First-principles data

CHGNet 0.3.0 (machine-learned potential) predicts that Ba2VCrO6 (space group P4/mmm) has a shear modulus (Hill average) of 64.68 GPa, a Young's modulus (Hill average) of 166.5 GPa, an elastic constant C11 of 192.4 GPa, an elastic constant C12 of 102.7 GPa, an elastic constant C13 of 94.02 GPa and an elastic constant C33 of 209.3 GPa.
MACE-MPA-0 (machine-learned potential) gives LaYO3 (lanthanum yttrium oxide) (space group R3c) a volume of 16.1 Å³/atom.
LDA gives MgCdInGa3O8 (space group R3m) a mean electron effective mass of 0.22 m_e.
LDA predicts that PbGe2Se3 (space group P-3m1) has a volume of 22.9 Å³/atom.